| Crystal | Method | Remark | Rh-C distance in the transition state (breaking bond) [Å] | Magnitude of the transition state's imaginary frequency (rigid slab) [cm-1] | Net Bader charge on the adsorbate in the transition state [e] | Zero-point correction to the forward barrier [eV] |
|---|---|---|---|---|---|---|
| reaction Rh(EtCp)(CO)* → Rh(CO)* + (EtCp)* on Rh(111) | rev-vdW-DF2 | DFT didn't follow the whole path | 2.14 | 70 | -0.06 | -0.08 |